{"formula": "Al2InGaSe4", "case": "2D slab", "xc": "r²SCAN+D3(BJ)", "remark": "doubtful: it includes the strain energy of another functional's geometry", "E_mix (reference: In3GaSe4 and Al3GaSe4 sheets of the same type) [meV per atom]": -12.45}